Task: estimate the DD-r2SCAN result for a W interstitial defect in zinc-blende SiGe in F-43m (ordered alloy, ground-state structure in each charge state) (remark: not checked against measurements).
Answer: relaxation volume of the defect with charge 0 4.9 Å3, biaxial strain coefficient of the formation energy, (001) plane, tensile strain positive, charge state q = 0 -35 meV/% and strain coefficient of the formation energy for uniaxial stress along [110], tension positive, charge state q = 0 -17 meV/%

Q: What does r²SCAN give for a complex of a Mn-for-Ta substitution and a vacancy on the Ta sublattice in WC-type tantalum nitride (at the global minimum of its migration energy profile) (remark: not checked against measurements)?
A: The defect relaxation volume is -5.1 Å3, the m_loc (solute) is 3.5 Bohr magnetons and the change in total magnetic moment due to the defect is 3.8 Bohr magnetons.

Task: estimate the GGA-PBEsol result for a complex of a Cl-for-O substitution and a vacancy on the O sublattice in MgO (magnesium oxide) in Fm-3m (at the global minimum of its migration energy profile) (remark: a rival form or path lies close; not checked against measurements).
Answer: relaxation volume for q = +1, EF at the VBM 15.7 Å3 and relaxation volume in charge state +1 with the Fermi level at the conduction band minimum 25.5 Å3

Task: estimate the HSE result for an Al-for-Ge substitution in rutile germanium dioxide (most favourable atomic arrangement for each defect charge) (remark: not checked against measurements).
Answer: relaxation volume of the defect with charge 0 0.7 Å3